Calculated properties

compound & case & method & remark & O K-edge absorption cross section at the 1st of 2 peaks [Mb] & peak absorption cross section at the oxygen K edge (2nd peak out of 2) [Mb] \\
\hline
amorphous Ga-Zn oxide (Ga:Zn = 1:5) & O atom (neighbours Zn at 1.92 Å (which has 4 O), Zn at 1.96 Å (4 O), Zn at 2.04 Å (5 O), Zn at 2.07 Å (4 O)), defect-free, quenched sample 3, 1 eV broadening, energy scale calibrated to ZnO's measured peak & r²SCAN with a full core hole & not checked against measurements; a learned potential made the glass & 1.05 & 0.40 \\